Simulation summary

When the Al-Si pair (Al_B–Si_B) in hexagonal boron nitride (at the measured lattice, charge +1, atom: N with 1 B at 1.41 Å, 1 Si at 1.63 Å and 1 Al at 1.77 Å, 1.6 Å from the defect) is calculated with r²SCAN, the ground-state q_Bader(N) is -2.28 e and the defect-induced change in the Bader charge on nitrogen is -0.06 e.
When the reaction O-Si(NMe2)3* + H2O → O-Si(NMe2)2(OH)* + HNMe2 (co-reactant's ligand exchange; following O-H* + Si(NMe2)4 → O-Si(NMe2)3* + HNMe2; the grafted Si is bonded to one O of the surface) on (101)-oriented alpha-cristobalite SiO₂ with a silanol number of 4.9 OH/nm2 (all single silanols) (1.63 nm² cell) is calculated with transition-state theory on rev-vdW-DF2//r2SCAN+rVV10 (remark: r2SCAN+rVV10 missed its lab check on barriers), the common logarithm of the rate coefficient in s⁻¹ for reaction from the adsorbed state at T = 300 °C is 2.0 and the common logarithm of the rate coefficient in s⁻¹ for reaction from the adsorbed state at T = 400 °C is 3.4.